DFT results

crystal & symmetry & case & functional & result & experimental value \\
\hline
wurtzite magnesium monoxide & - & pressure: 4.5 GPa & DFT-PBEsol & electron band mass 0.35 m_e & - \\
scandium orthoaluminate & P6_3/mmc & - & DFT (LDA) & elastic modulus C13 157.8 GPa; elastic modulus C33 327.9 GPa; elastic modulus C44 142.6 GPa; Poisson's ratio from the Hill-averaged bulk and shear moduli 0.286; vL (polycrystal) 9.597 km s⁻¹; vt (polycrystal) 5.253 km s⁻¹ & ScAlO3 (perovskite, Pnma): longitudinal speed of sound = 10.08 km/s (isotropic aggregate), transverse speed of sound = 5.72 km/s (isotropic aggregate) \\